Within DFT (r2SCAN), Li2CrZrS4 (P2/m) is found to have a magnetization M of 0.45 μB/atom.